Q: What does SCAN+rVV10 give for FePt4Zn (P4/mmm) (-4.5% biaxial strain in the (001) plane)?
A: The density of states N(E) averaged over approximately EF ± 0.2 eV is 0.489 states/eV per atom, the near-EF spin polarization is -18.69 %, the maximum local spin moment is 3.182 μ_B, the strain-induced change in total energy is 74.74 meV atom⁻¹ and the direction-averaged in-plane stress σip (positive for tension) is -21.27 GPa.